Computed values

When GaAl2As3 in P3m1 (+2% biaxial strain in the (10-10) plane) is calculated with DFT (r2SCAN), the volume per atom is 23.5 Å3/atom.
When Ta5Re in #123 is calculated with DFT-PBEsol, the elastic stiffness coefficient c33 is 321.4 GPa, the elastic stiffness coefficient c44 is 103.8 GPa, the Poisson's ratio from the Hill-averaged bulk and shear moduli is 0.322, the vL (polycrystal) is 4.505 km/s, the vt (polycrystal) is 2.307 km/s and the Debye temperature from elastic constants is 299.0 K.